First-principles data

second transition state in the aqueous oxidation of the Ge-Si bond of Ge(SiH3)2F-SiH3 (a cluster model of SiGe) by H2O2, 3 further explicit waters, etchant at 1 mol/L, multistep oxidation; at this point: Ge-O forms, Ge-Si breaks, O-O breaks and 2 H transfers / ωB97M-V/SMD//B3LYP-D4 / Wiberg index of the scissile Ge–Si bond to the leaving group: 0.62 / IAO-derived charge of the germanium center: 0.22 e / net atomic charge of the leaving Si from IAO population analysis: 0.74 e / Wiberg bond index of the forming Ge–O bond: 0.10